Task: estimate the PET-OMAD-S (machine-learned potential) result for the (010) surface of Zr3MoC4 (C2/m) (8.1 Å film).
Answer: surface energy 3.05 J/m2

Q: What does PET-OMat-S (machine-learned potential) give for PdNiGe2 (Pmm2, orthorhombic)?
A: The energy of formation is -0.26 eV/atom.

Q: What does DFT (PBE) give for a neutral boron monovacancy (V_B) (site 3 of 3) in molybdenum diboride (MoB2) (P6_3/mmc, hexagonal) (48-atom cell)?
A: The density of states within about 0.4 eV of the Fermi level is 0.304 states/eV per atom.

Q: What does MACE-MPA-0 (machine-learned potential) give for the (11-20) InGa2AsSb2 surface (P3m1, trigonal) (8.8 Å film)?
A: The surface energy is 0.36 J/m2.